- an O vacancy with added F near the interface of Al2O3 on As-terminated In0.5Ga0.5As(001), 1.8 Å into the amorphous Al2O3 from interface 1, the upper As-terminated (001) face of In0.5Ga0.5As against Al2O3: hybrid DFT (HSE06) (remark: one site in one model; shallow levels aren't counted) stable defect charge at E_F − E_V = 0, with E_V that of In0.5Ga0.5As 1 e, stable charge state at the CBM of In0.5Ga0.5As -1 e